{"formula": "calcium-doped wurtzite ZnO (16.7% of cation sites)", "case": "stress-free, Zn₄₀Ca₈O₄₈ SQS supercell, one configuration", "xc": "HSE", "remark": "the same calculation in r2SCAN+rVV10 missed its lab check", "optical dielectric constant normal to the c-axis": 3.58, "high-frequency relative permittivity ε_∞ along c": 3.61}
{"formula": "the reaction CH3CH* → CH3C* + H* on Al/Sc-terminated Al3Sc(111)", "xc": "RPBE//rev-vdW-DF2", "remark": "not checked against measurements", "reaction energy with each species adsorbed separately [eV]": 0.62}